Simulation summary

compound & system & method & remark & E_upright/heaped − E_flat [eV] \\
\hline
3-atom Bi cluster on the β-Si3N4(10-10) surface terminated by 4.5 NH2 and 4.5 NH per nm² & non-reacted adsorption configuration & r2SCAN+rVV10 & this method missed its lab check & -0.12 \\
monolayer MoTe2 with an adsorbed Ti_4 cluster & non-reacted adsorption configuration & r2SCAN+rVV10 & this method missed its lab check; rests on an intact structure that is metastable against reacting with the surface; the program warned about an electronic state & -0.47 \\
Mg_3 cluster on α-cristobalite SiO2(101) (2.4 OSiMe3/nm², 2.4 OH/nm²) & non-reacted adsorption configuration & rev-vdW-DF2 & the same calculation in r2SCAN+rVV10 missed its lab check; may include a change of the surface itself; an atom lies within the surface; the flat form isn't level & -0.19 \\
RuO2(110)-supported Sb_4 cluster (bare support) & non-reacted adsorption configuration & r2SCAN+rVV10 & this method missed its lab check; the slab's magnetism may be an artefact & 1.08 \\
IrO2(110)-supported W_4 cluster (bare support) & non-reacted adsorption configuration & RPBE & the same calculation in r2SCAN+rVV10 missed its lab check; may include a change of the surface itself; a larger cell may hold a lower, longer shape; rests on an intact structure that is metastable against reacting with the surface; the thin slab distorts & -0.36 \\
Zn_4/1T-PtSe2 (monolayer) & non-reacted adsorption configuration & HSE06+D3(BJ)//r2SCAN+rVV10 & the same calculation in r2SCAN+rVV10 missed its lab check; the program warned about an electronic state; the flat form isn't level & 0.13 \\
adsorbed Re6 cluster on otherwise adsorbate-free wurtzite ZnO(10-10) & non-reacted adsorption configuration & r2SCAN+rVV10 & this method missed its lab check; a larger cell may hold a lower, longer shape; rests on an intact structure that is metastable against reacting with the surface & -0.75 \\
Ru_6 on OH-covered monoclinic HfO2(-111) (terminal OH: 2.3 nm⁻², bridging OH: 2.3 nm⁻²) & non-reacted adsorption configuration & HSE06+D3(BJ)//r2SCAN+rVV10 & the same calculation in r2SCAN+rVV10 missed its lab check; rests on an intact structure that is metastable against reacting with the surface; the program warned about an electronic state; the flat form may be barely stable, or a saddle; the flat form isn't level & -2.56 \\